compound & symmetry & system & functional & result \\
\hline
orthorhombic BaHf2CuP4 (barium hafnium copper phosphide) & Cmcm & - & r2SCAN & imaginary part of the interband dielectric function at 0.5 eV 24; imaginary part of the interband dielectric function at 0.75 eV 14; imaginary part of the interband dielectric function at 1 eV 16; imaginary part of the interband dielectric function at 1.25 eV 11; imaginary part of the interband dielectric function at 1.5 eV 10; imaginary part of the interband dielectric function at 2 eV 15 \\
tetragonal La4Cu5Sb8 (lanthanum copper antimonide) & P4mm & 121Sb nuclear gamma resonance (NGR) spectrum & r2SCAN & average isomer shift relative to InSb 0.21 mm/s \\
rhombohedral Y3Pt7Ag2 intermetallic & R-3m & - & r2SCAN & ρλ along the worst axis 20.7 ×10⁻¹⁶ Ω m² \\
rhombohedral SrNiCuGa intermetallic & R3m & - & r2SCAN & atomic volume 20.0 Å3/atom \\
tetragonal Sc2RhGa2 intermetallic & P4/mbm & - & r2SCAN & Sc 3d PDOS per atom integrated over occupied states 1.8; barycentre of the filled part of the Sc 3d band referenced to the Fermi energy -1.70 eV; Rh 4d PDOS per atom integrated over occupied states 8.4; barycentre of the filled part of the Rh 4d band referenced to the Fermi energy -2.11 eV; Ga 4s PDOS per atom integrated over occupied states 1.2; barycentre of the filled part of the Ga 4s band referenced to the Fermi energy -6.58 eV \\
tetragonal YPd5Al2 intermetallic & I4/mmm & - & r2SCAN & real part of the relative permittivity at 633 nm 2.2; ε2 at 633 nm 15 \\
tetragonal TiNi5P (titanium nickel phosphide) & P4/mmm & - & r2SCAN & plasma energy 2.69 eV; √⟨v_F²⟩ 2.60 ×10⁵ m/s; λ × ρ0 21.0 ×10⁻¹⁶ Ω m²; min. plasma freq. 2.53 eV; largest intraband plasma frequency 2.77 eV; resistivity–mean free path product along the best axis 17.5 ×10⁻¹⁶ Ω m² \\
tetragonal Ca2YSn9 intermetallic & P4/mmm & - & r2SCAN & ρλ along the worst axis 15.4 ×10⁻¹⁶ Ω m² \\
tetragonal La2MgCu4Si3 (lanthanum magnesium copper silicide) & P-4m2 & - & r2SCAN & interband ε2 averaged over 800–2500 nm 28 \\
cubic NaCaIrH6 (sodium calcium iridium hydride) & F-43m & - & r2SCAN shifted to the HSE06 gap + SOC & absorption threshold for vertical transitions at α = 10 μm⁻¹ 5.79 eV; direct contribution to the absorption coefficient at 589 nm 0.00 per μm; ideal solar cell efficiency for a 0.5 μm thick absorber with direct absorption only 0.0 % \\
tetragonal Al2TeSe4 & I4/m & - & r2SCAN+rVV10 & shear modulus 24.5 GPa; E-modulus 56.5 GPa; Poisson's ratio σ 0.15; crystal density 4.56 g/cm³; bulk modulus (K) 25.0 GPa; A^U 0.45 \\
orthorhombic BaAl4S7 (barium aluminum sulfide) & Pmn2_1 & - & r2SCAN & energy spacing of the two uppermost valence bands 0.00 eV \\
hexagonal Sc2Co3Si (scandium cobalt silicide) & P6_3/mmc & - & r2SCAN & plasma energy 2.14 eV; √⟨v_F²⟩ 1.84 ×10⁵ m/s; λ × ρ0 21.9 ×10⁻¹⁶ Ω m²; min. plasma freq. 1.59 eV; largest intraband plasma frequency 2.94 eV; resistivity–mean free path product along the best axis 11.8 ×10⁻¹⁶ Ω m² \\
orthorhombic Ba2PtRhN2 (barium platinum rhodium nitride) & Pmmm & - & r2SCAN & optical reflectivity R at 450 nm 36 %; optical reflectivity R at 550 nm 29 %; optical reflectivity R at 633 nm 44 %; optical reflectivity R at 650 nm 46 % \\
tetragonal Y2Pd4ZnAl3 intermetallic & P-4m2 & - & r2SCAN & imaginary part of the interband dielectric function at 0.5 eV 110; imaginary part of the interband dielectric function at 0.75 eV 41; imaginary part of the interband dielectric function at 1 eV 23; imaginary part of the interband dielectric function at 1.25 eV 17; imaginary part of the interband dielectric function at 1.5 eV 14; imaginary part of the interband dielectric function at 2 eV 7.7 \\
orthorhombic Y4CS3 & Cmmm & - & r2SCAN & CIELAB lightness L* 52; CIELAB a* (+ red, − green) -5; colour coordinate b* -3; chroma C* 6 \\